Calculated properties

xenon in P6₃/mmc / DFT (LDA) / mean atomic volume: 50.0 Å3/atom
Nb₃MoN₄ in P-6m2, +0.5% biaxial strain in the (0001) plane / DFT (PBEsol) / mean atomic volume: 10.3 Å3/atom